DFT results

monoclinic ZrO2 (P21/c), on a (001) polar-phase template at +2% epitaxial strain, each phase in its own minimum-energy orientation / r2SCAN+rVV10 / effective number of nearest neighbors of Zr 6.7 / average bond length of Zr 2.140 Å / effective number of nearest neighbors of O 3.4 / average bond length of O 2.142 Å